| crystal | symmetry | method | remark | energy relative to the Immm phase [meV per atom] |
|---|---|---|---|---|
| cubic RuTi3 | Fm-3m | vdW-DF | doubtful: it includes the strain energy of another functional's geometry | 102.1 |